Simulation summary

Task: estimate the DD-PBE0 on r2SCAN geometries result for interstitially incorporated Cu in amorphous SiO2 (mean over cells' lowest sites) (remark: not checked against measurements; a learned potential made the glass).
Answer: (2+/1+) level relative to the valence band maximum 3.26 eV and (1+/1-) level relative to the valence band maximum 7.43 eV